Crystal & Space group & Case & Functional & Remark & Result \\
\hline
tantalum selenide TaSe2 & R-3m & shear strain of +2.25% between the [1-100] and [11-20] directions & SOGGA & - & D(E) averaged from about 0.2 eV below to about 0.2 eV above EF 0.555 states/eV per atom; mean carrier speed at the Fermi energy 4.926 10⁵ m/s \\
intermetallic GdIr2Ga2 & I4/mmm & ε_[001] = +1%, uniaxial & PBEsol+U & - & D(E) averaged from about 0.2 eV below to about 0.2 eV above EF 0.497 states/eV per atom; spin polarization near EF -4.91 %; maximum local spin moment 6.927 Bohr magnetons \\
lead germanide Pb3Ge5 & R3m & same cell size and shape as Sn3Ge5 & HSE06 & - & D(E) averaged from about 0.2 eV below to about 0.2 eV above EF 0.160 states/eV per atom \\
hafnium titanium vanadium nitride HfTiVN3 & P3m1 & (0001)-plane biaxial strain: +1.6% & HSE06 & - & D(E) averaged from about 0.2 eV below to about 0.2 eV above EF 0.370 states/eV per atom; elastic strain energy 8.047 meV/atom; avg. in-plane stress (+ = tension) 7.051 GPa \\
MnAl2 & P6/mmm & - & r²SCAN & not the ground state & D(E) averaged from about 0.2 eV below to about 0.2 eV above EF 0.529 states/eV per atom; spin polarization near EF -22.83 %; maximum local spin moment 3.501 Bohr magnetons \\
La2Pd3Ge & R-3m & - & r²SCAN & - & D(E) averaged from about 0.2 eV below to about 0.2 eV above EF 0.670 states/eV per atom \\
Pd7Pb & I4/mmm & - & AM05 & - & D(E) averaged from about 0.2 eV below to about 0.2 eV above EF 1.258 states/eV per atom \\
TaW2Ti & Imm2 & - & LDA & - & D(E) averaged from about 0.2 eV below to about 0.2 eV above EF 0.883 states/eV per atom; mean carrier speed at the Fermi energy 4.408 10⁵ m/s \\
intermetallic ZrRuNiMg & F-43m & same cell size and shape as ZrRuNiIn & LDA & - & D(E) averaged from about 0.2 eV below to about 0.2 eV above EF 0.374 states/eV per atom; mean carrier speed at the Fermi energy 3.381 10⁵ m/s \\
rock-salt GaTe & Fm-3m & ε_[111] = -3%, uniaxial & rMS-RPBEl & - & D(E) averaged from about 0.2 eV below to about 0.2 eV above EF 0.395 states/eV per atom; mean carrier speed at the Fermi energy 11.50 10⁵ m/s; elastic strain energy 1.623 meV/atom; uniaxial stress σ (positive in tension) -0.988 GPa \\
tin germanide SnGe5 & P3m1 & - & PBEsol & - & D(E) averaged from about 0.2 eV below to about 0.2 eV above EF 0.057 states/eV per atom \\
PbGe5 & P3m1 & - & HSE06 & - & D(E) averaged from about 0.2 eV below to about 0.2 eV above EF 0.064 states/eV per atom \\